First-principles data

Q: What does harmonic transition-state theory on r2SCAN+rVV10//rev-vdW-DF2 give for the reaction HCOOH* → HCOO* + H* on Rh(211) (remark: the same calculation in rev-vdW-DF2 missed its lab check on barriers; the slab's lower magnetic state isn't used)?
A: The log10 of the forward rate constant in s⁻¹ (200 °C) is 11.0, the log10 of the forward rate constant in s⁻¹ (300 °C) is 11.3, the log10 of the forward rate constant in s⁻¹ (400 °C) is 11.5, the log10 of the backward rate constant in s⁻¹ (300 °C, per site at unit coverages) is 2.4 and the log10 of the reaction probability per collision from the gas (300 °C) is 0.0.

Q: What does r2SCAN+rVV10 give for one Pt atom on free-standing monolayer 1T-ZrS2 with one S vacancy in the upper face (where it lands from below) (remark: this method missed its lab check)?
A: The height above the sheet's mid-plane is -1.33 Å.

Q: What does HSE06 on r2SCAN+rVV10 geometries give for a free-standing (001) film of 7 cation layers cut from rutile (P42/mnm) SnO2 (bare) (remark: this method missed its lab check; the k-mesh can miss a band edge)?
A: The ionisation energy (from the bulk band edge, mean of both faces) is 7.44 eV.

Q: What does transition-state theory on optB88-vdW//r2SCAN+rVV10 give for bis(cyclopentadienyl)ruthenium adsorbed on a full inhibitor layer of acetylacetone (enol) (bound by Hacac → C5H7O2* + ½ H2; 3.4 per nm²) on bare (100) face of TiN (cell footprint 1.78 nm²) (remark: not checked against measurements; with estimated vibrations)?
A: The Arrhenius activation energy of molecular desorption (250 °C) is 0.60 eV, the log10 of the rate constant of molecular desorption in s⁻¹ (150 °C) is 9.1, the log10 of the rate constant of molecular desorption in s⁻¹ (250 °C) is 10.5 and the log10 of the rate constant of molecular desorption in s⁻¹ (350 °C) is 11.4.

Task: estimate the ωB97M-V//ωB97X-D3(BJ) result for gaseous Mn(CO)4 (name: tetracarbonylmanganese) (remark: not checked against measurements; the double hybrid and the other functionals disagree).
Answer: anion vertical detachment energy 2.30 eV

Q: What does ωB97X-D3(BJ) give for gaseous SiMe3(tBu)⁺ (doublet, cation of: (tert-butyl)trimethylsilane)?
A: The shortest Si-C distance (center to ligand) is 1.844 Å, the longest Si-C distance (center to ligand) is 2.260 Å, the smallest C-Si-C angle is 103 degrees and the largest C-Si-C angle is 115 degrees.

Task: estimate the RPBE on rescaled r2SCAN geometries result for an unsupported (112) film with a thickness of 0.44 nm, made of NbP (I4_1md) (4-atomic-layer slab, asymmetrically terminated, topmost layer Nb) (remark: not checked against measurements).
Answer: excess energy over the bulk crystal (0 K) 0.760 eV/atom and excess energy per nominal surface area (0 K) 1.64 J/m²

Q: What does optB88-vdW//rev-vdW-DF2 give for CH3CNC* + O* → CH2CNC* + OH* on Ru(0001) (remark: the same calculation in rev-vdW-DF2 missed its lab check)?
A: The activation barrier from the separately adsorbed reactants is 1.46 eV.